Calculations on BaSrO4 (Cmmm, no. 65) ((100) plane strained biaxially by +1%, remaining dimensions unchanged) with r2SCAN+D4 yield a theoretical direct band gap of 3.080 eV.
Calculations on LaRh2NiB (P4/mmm, no. 123) with HSE06 yield a wavenumber of the lowest-lying optical phonon at the Brillouin zone centre (negative if imaginary) of 98.33 cm⁻¹.